Computed values

ZrSe2 on HfSeS; r2SCAN+rVV10; areal binding energy 13.6 meV Å⁻²; interlayer separation 3.37 Å; interface dipole energy 0.0319 eV
ScOBr on ZrNI; r2SCAN+rVV10; areal binding energy 11.5 meV Å⁻²; interlayer separation 3.66 Å; interface dipole energy 0.00182 eV
phosphorene/MoTeSe van der Waals heterostructure; r2SCAN+rVV10; areal binding energy 19.3 meV Å⁻²; interlayer separation 3.44 Å; interface dipole energy 0.0367 eV
InOBr/CdPSe₃ van der Waals heterostructure; r2SCAN+rVV10; areal binding energy 10.3 meV Å⁻²; interlayer separation 3.53 Å; interface dipole energy -0.00969 eV